Compound, Functional, Remark, Result
amorphous Ti50Y50 oxide, DFT (r2SCAN), a learned potential made the glass, static dielectric constant 23.9
a-Si-Zr-O (cation ratio Si:Zr = 77:23), r²SCAN with HSE06's shift, a learned potential made the glass, theoretical Tauc gap 5.98 eV; refractive index at 633 nm 1.604
amorphous In44Zn41Sn15 oxide, DFT (r2SCAN), a learned potential made the glass, static dielectric constant 14.3
amorphous Si45N30H25 at 2.407 g/cm³, DFT (r2SCAN), a learned potential made the glass, static dielectric constant 9.18
"amorphous tantalum strontium zirconium silicon oxide (Sr/(Ta+Sr+Zr+Si) = 0.18, Zr/(Ta+Sr+Zr+Si) = 0.18, Si/(Ta+Sr+Zr+Si) = 0.05)", DFT (r2SCAN), a learned potential made the glass, static dielectric constant 17.4
"amorphous lanthanum hafnium aluminum oxide (Hf/(La+Hf+Al) = 0.29, Al/(La+Hf+Al) = 0.12)", r²SCAN+rVV10, a learned potential made the glass, density 6.828 g/cm³; Young's modulus 101 GPa; mean coordination of the cations 6.30; mean bond length 2.321 Å; formation energy -3.70 eV/atom
"a-Sb-Se-Te (32 at.% Se and 28 at.% Te, balance Sb)", DFT (r2SCAN), a learned potential made the glass, static dielectric constant 38.5
amorphous lanthanum hafnium oxide (La0.85Hf0.15O1.575), DFT (r2SCAN), a learned potential made the glass, static dielectric constant 25.5
"amorphous tin gallium silicon indium oxide (Ga/(Sn+Ga+Si+In) = 0.3, Si/(Sn+Ga+Si+In) = 0.16, In/(Sn+Ga+Si+In) = 0.09)", r²SCAN with HSE06's shift, a learned potential made the glass, theoretical Tauc gap 2.90 eV; refractive index at 633 nm 1.913
"a-AlON (41.3 at.% Al, 52.3 at.% O and 6.5 at.% N)", r²SCAN+rVV10, a learned potential made the glass, density 3.136 g/cm³; Young's modulus 174 GPa; mean coordination of the cations 4.49; mean bond length 1.819 Å; formation energy -2.99 eV/atom
"a-Te-As-Si (32 at.% As and 10 at.% Si, balance Te)", r²SCAN+rVV10, a learned potential made the glass, density 5.062 g/cm³; Young's modulus 18.7 GPa; mean coordination 2.56; mean bond length 2.607 Å; formation energy 0.0833 eV/atom
amorphous Zn77Ga16Si7 oxide, r²SCAN with HSE06's shift, a learned potential made the glass, refractive index at 633 nm 1.958
amorphous B61Si22Ca17 oxide, DFT (r2SCAN), a learned potential made the glass, static dielectric constant 5.31
"a-S-Ge-Te-Se (28 at.% Ge, 22 at.% Te and 7 at.% Se, balance S)", r²SCAN with HSE06's shift, "a learned potential made the glass; this method failed a lab check: Tauc gap, between like materials", theoretical Tauc gap 1.44 eV
"a-BSiYON (24.9 at.% B, 10.3 at.% Si, 7.7 at.% Y, 32.6 at.% O and 24.6 at.% N)", r²SCAN+rVV10, a learned potential made the glass, density 2.942 g/cm³; Young's modulus 93.9 GPa; mean coordination of the cations 3.84; mean bond length 1.777 Å; formation energy -2.09 eV/atom
amorphous Zn70In17Sn13 oxide, r²SCAN+rVV10, a learned potential made the glass, density 6.138 g/cm³; Young's modulus 112 GPa; mean coordination of the cations 4.68; mean bond length 2.037 Å; formation energy -1.65 eV/atom